DFT results

crystal; symmetry; theory; result
YSi3; Pm-3m; DFT-PBEsol; volume 17 Å³ per atom
TaNi; Pmma; DFT-PBEsol; "transverse speed of sound in a polycrystal 2.095 km/s; elastic Debye temperature 293.0 K"